- CaCd₂P₂(112̄0) slab (space group P3̄m1, trigonal), 4.3 Å thick layer: PBE0@PBE electron affinity 2.96 eV
- Sb4Se3Te3, sheet: DFT (PBEsol) electron affinity 4.79 eV